{"compound": "Si(111), with one H on each top Si atom", "system": "etch step (*Si)SiH2(OH) + H2O(g) → *SiH + SiH2(OH)2(g) (H2O breaking the last Si-Si back bond), 1.15 nm² cell", "method": "transition-state theory on rev-vdW-DF2//r2SCAN+rVV10", "remark": "r2SCAN+rVV10 missed its lab check on barriers", "log10(r/s⁻¹) for barrier crossing per vacant site from the gas at 1 Torr and 25 °C": -14.9, "log10(r/s⁻¹) for barrier crossing per vacant site from the gas at 1 Torr and 250 °C": -7.5, "log10(r/s⁻¹) for barrier crossing per vacant site from the gas at 1 Torr and 600 °C": -3.5, "log base 10 of the per-second reaction rate constant of the adsorbed species at 25 °C": -10.8, "log base 10 of the per-second reaction rate constant of the adsorbed species at 250 °C": -1.3, "log base 10 of the per-second reaction rate constant of the adsorbed species at 600 °C": 3.7}
{"compound": "a-SiO2 surface, OH coverage 4.1 nm⁻²", "system": "etch step (*O)SiF3 + HCl(g) → *OH + SiClF3(g) (HCl breaking the last Si-O back bond; once the site has reacted with 2 HF), initial Si site coordination: 3 F at 1.57/1.57/1.57 Å + 1 O at 1.59 Å, A_cell = 1.45 nm²", "method": "transition-state theory on RPBE//r2SCAN+rVV10", "remark": "r2SCAN+rVV10 missed its lab check on barriers; one patch of a glass that a learned potential made; one site of one small amorphous model; the surface is metastable, as it has a lower form", "log10(rate/s⁻¹) per free site, from the gas at 1 Torr and 25 °C": -22.3, "log10(rate/s⁻¹) per free site, from the gas at 1 Torr and 250 °C": -11.9, "log10(rate/s⁻¹) per free site, from the gas at 1 Torr and 600 °C": -6.3, "log10 of the kinetic constant in s⁻¹ for the adsorbed molecule passing over the barrier at 25 °C": -14.7}
{"compound": "strained Si0.5Ge0.5(001)-(2×1):Cl, lattice-matched in plane to Si (strain −2.0%)", "system": "reaction H2(g) + Cl* → H* + HCl(g) (exchange with a surface group; the two bonds swap partners) at a surface Si atom, lateral cell area of 2.36 nm²", "method": "transition-state theory on RPBE//r2SCAN+rVV10", "remark": "not checked against measurements; one random arrangement of the alloy", "log10(rate/s⁻¹) per free site from the gas at 1 Torr, 400 °C": -13.2, "log10(rate/s⁻¹) per free site from the gas at 1 Torr, 600 °C": -9.2, "log10(rate/s⁻¹) per free site from the gas at 1 Torr, 800 °C": -6.6, "log10(rate/s⁻¹) per free site from the gas at 1 Torr, 1000 °C": -4.9}